DFT results

| Crystal | System | Functional | Remark | Thermochemical threshold energy at 0 K [eV] |
|---|---|---|---|---|
| gas-phase dissociative electron attachment e⁻ + MeSH → CH2SH + H⁻ | parent molecule: methanethiol | PBE0-D3(BJ)//ωB97X-D3(BJ) | not checked against measurements | 3.28 |